Simulation summary

With PBEsol ΔSCF on r2SCAN geometries, we obtain for C on O's site next to interstitial H in α-quartz SiO2 (space group P3221) (charge -1, atom: C with 1 H at 1.09 Å and 2 Si at 1.73 Å, part of the defect) (remark: such values missed their lab check) a C 1s XPS chemical shift vs. C on the Si site (q = 0) of -11.54 eV.

With RPBE ΔSCF on r2SCAN+rVV10 geometries, we obtain for a C atom (in C2H6N; bonded to 3 H and N; one of 2 alike) of reacted Sn(NMe2)4 (split into C6H18N3Sn (on Ru) and C2H6N (on Ru)) on uncovered (0001) face of ruthenium (coverage 0.99 per nm²) (remark: not checked against measurements; other products may be lower) a vacuum-referenced C 1s binding-energy shift (using the adsorbate-free surface work function) relative to C bonded to 3 H and N in gaseous Sn(NMe2)4 of -0.84 eV.

Calculations on a C atom (bonded to H and 2 C) of intact adsorbed pyrrole on clean α-Al2O3(0001) surface (coverage 0.73 per nm²) with r2SCAN ΔSCF on r2SCAN+rVV10 geometries (remark: not checked against measurements) yield a core-level C 1s binding-energy shift (relative to C bonded to H and 2 C in gaseous pyrrole) of 0.11 eV, an initial-state part of the C 1s shift (relative to C bonded to H and 2 C in gaseous pyrrole) of 1.12 eV and a final-state (screening) part of the C 1s shift (relative to C bonded to H and 2 C in gaseous pyrrole) of -1.01 eV.

With HSE06 ΔSCF on r2SCAN+rVV10 geometries, we obtain for a C atom (in C5H9O2; bonded to 2 C and O) of reacted acetylacetone (enol) (turned into C5H9O2 (with H from the slab, on Si)) on H-capped Si(111) with H bonded 1:1 to the top-layer Si atoms (coverage 0.87 per nm²) (remark: not checked against measurements; other products may be lower) a ΔBE(C 1s) vs. C bound to O and 2 C in Hacac(g), with bonds of 1.31, 1.38 and 1.49 Å to heavy atoms of -2.17 eV.

With r2SCAN ΔSCF on r2SCAN+rVV10 geometries, we obtain for a C atom (bonded to H and 2 C; one of 3 alike) of intact adsorbed pyridine on clean monoclinic HfO2(-111) surface (coverage 0.76 per nm²) (remark: not checked against measurements) a core-level C 1s binding-energy shift (relative to C bonded to H and 2 C in gaseous pyridine, 1.39 and 1.39 Å from its heavy neighbours) of 0.20 eV, an initial-state part of the C 1s shift (relative to C bonded to H and 2 C in gaseous pyridine, 1.39 and 1.39 Å from its heavy neighbours) of 1.31 eV and a final-state (screening) part of the C 1s shift (relative to C bonded to H and 2 C in gaseous pyridine, 1.39 and 1.39 Å from its heavy neighbours) of -1.11 eV.